Calculated properties

formula	space group	case	theory	γ_surf [J m-2]
CCeNTh(10-17) surface	R3m	-	DFT (r2SCAN)	1.1
Sc3Ni2Al4	P-6	(12-30) surface, no spin	DFT (r2SCAN)	1.8
BaSr5O6	C2/m	(10-1) surface	DFT (r2SCAN)	0.6
Li2NaSb(110) surface	Fm-3m	-	r²SCAN+rVV10	0.6
zircon-type gadolinium vanadate(100) surface	-	-	DFT (r2SCAN)	0.6
Ge6Mn6Sc(10-10) surface	P6/mmm	-	RPBE	1.4
CsCu4Se3(103) surface	P4/mmm	-	DFT (r2SCAN)	0.2
TlHo3Te2	Immm	(010) surface	r²SCAN+rVV10	0.8
BeCdS2(100) surface	Pna21	-	DFT (r2SCAN)	0.5
CuTe3ZnZr(40-1) surface	C2/m	-	DFT (r2SCAN)	0.3
Mn3Fe9Rh	P1	(03-2) surface	DFT (r2SCAN)	2.4
Ag2BaSiTe4(031) surface	I222	-	DFT (r2SCAN)	0.3
AgCu7(001) surface	P4/mmm	-	DFT (r2SCAN)	1.2
BaBiGdO6Sr(110) surface	P-1	-	r²SCAN+rVV10	1.2
In4La9(211) surface	I4/m	-	DFT (r2SCAN)	0.8
CdPSbSn(11-1) surface	Cc	-	r²SCAN+rVV10	0.7
Ba3Sn5(221) surface	Cmcm	-	DFT (PBEsol)	0.5
TiPt12In3	P4/mmm	(113) surface	DFT (r2SCAN)	1.7
Mn5Ti4V3(111) surface	Amm2	-	DFT (r2SCAN)	2.4
Sc2AgSe	Cmcm	(010) surface	DFT (r2SCAN)	0.5
CuC6O4N6H4	C2/m	(100) surface	r²SCAN+rVV10	0.2
BaHo2FeS5	I4/mcm	(112) surface	DFT (r2SCAN)	0.6
FeNZr3(023) surface	Cmcm	-	DFT (r2SCAN)	2.0
rubidium tetrathiophosphate(210) surface	Pnma	-	r²SCAN+rVV10	0.3
Li3PS4	Pmn21	(120) surface	DFT (r2SCAN)	0.3
L12 CdPt3(211) surface	-	-	DFT (r2SCAN)	1.6
Cd5S4Se(530) surface	Cmc21	-	r²SCAN+rVV10	0.5
Pb3Sc5(11-22) surface	P63/mcm	-	DFT (PBEsol)	1.2
Ba2CF2N2(01-12) surface	P-3m1	-	DFT (r2SCAN)	0.4
Cu2HgSSe3Sn(110) surface	Cm	-	DFT (r2SCAN)	0.4
Cs4H6Sr(11-20) surface	R-3c	-	DFT (r2SCAN)	0.2
LaMg6Zn4(0001) surface	P-6m2	-	DFT (r2SCAN)	1.0